{"formula": "InNi2Sn4Y4", "sg": "P-1", "xc": "DFT-r2SCAN", "mean density of states in a window of roughly ±0.4 eV centred on EF [states/eV per atom]": 0.439}
{"formula": "Ga3Zn7", "sg": "P-1", "case": "neutral V_{Zn} center (site 2 of 4), supercell of 30 atoms", "xc": "r²SCAN+SOC", "remark": "doubtful", "mean density of states in a window of roughly ±0.4 eV centred on EF [states/eV per atom]": 0.239}